Crystal & Symmetry & System & Theory & Remark & ¹¹⁵In isotropic hyperfine constant [MHz] & b(¹¹⁵In) (A∥ = a + 2b) [MHz] \\
\hline
InGaZnO4 & P2/m & W on In's site next to a vacancy of In, Ga and Zn ordered in rows, charge +2, spin 1, on the In site with 6 O at a mean 2.19 Å and the In site with 6 O at a mean 2.19 Å, about C2 symmetry, nucleus: In with 6 O at 2.13 to 2.21 Å, 2.19 Å from the atom with the most spin & DD-PBE0 on HSE06 geometries & the isotropic part lacks core polarization & -101 & 1.05 \\
bixbyite In2O3 & Ia-3 & Ge on In's site next to N on O's site, charge +3, spin 1/2, on the In site with 6 O at a mean 2.19 Å, about C1 symmetry, nucleus: In with 5 O at 2.12 to 2.15 Å, 2.88 Å from the atom with the most spin & PBEsol on HSE06 geometries & the isotropic part lacks core polarization & -10.6 & 1.53 \\